First-principles data

trigonal Ni2Cu3 (#164) by MS1 (remark: doubtful: it includes the strain energy of another functional's geometry) -> ΔHf 0.33 eV per atom